First-principles data

Task: estimate the HSE result for tetragonal Rb2PdCr2Te4 in P42/nnm.
Answer: theoretical bandgap energy 0.00 eV

Task: estimate the r2SCAN+rVV10 result for monoclinic Y2PtP2S in P21/m.
Answer: theoretical bandgap energy 0.00 eV

Q: What does r²SCAN give for trigonal TiV2O4 in P-3m1?
A: The theoretical bandgap energy is 0.99 eV.

Q: What does r2SCAN+U give for tetragonal CuPdO2 in I41/amd?
A: The theoretical bandgap energy is 0.10 eV.

Task: estimate the r²SCAN result for orthorhombic Au2IrO3 in Pmn21.
Answer: theoretical bandgap energy 0.00 eV

Task: estimate the r2SCANh result for chalcopyrite LiGaTe2 in I-42d.
Answer: theoretical bandgap energy 2.60 eV
Measurements on it find a band gap of 2.31 eV (chalcopyrite).

Q: What does r2SCAN+rVV10 give for CrNbSe4 in P3m1?
A: The theoretical bandgap energy is 0.00 eV.

Q: What does HSE give for triclinic BiOsO4 in P-1?
A: The theoretical bandgap energy is 1.96 eV.

Q: What does r2SCAN+U give for spinel cobalt rhodite?
A: The theoretical bandgap energy is 1.28 eV.

Task: estimate the r²SCAN result for cubic ZrFe3Co8Al4 in Pm-3m.
Answer: theoretical bandgap energy 0.00 eV

Q: What does r²SCAN give for orthorhombic Be4SiN4 in Pmm2?
A: The theoretical bandgap energy is 3.69 eV.

Q: What does r2SCAN+rVV10 give for Mg3SnP2Se2 in Pmc21?
A: The theoretical bandgap energy is 1.50 eV.

Task: estimate the HSE result for CaMgCu2As2 in R-3m.
Answer: theoretical bandgap energy 0.32 eV

Task: estimate the HSE result for tetragonal Y2BeAl2O7 in P-421m.
Answer: theoretical bandgap energy 5.90 eV

Q: What does r²SCAN give for tetragonal VNiC in P42/mmc?
A: The theoretical bandgap energy is 0.00 eV.

Task: estimate the r²SCAN result for Hf2VMn3 in P63/mmc.
Answer: theoretical bandgap energy 0.00 eV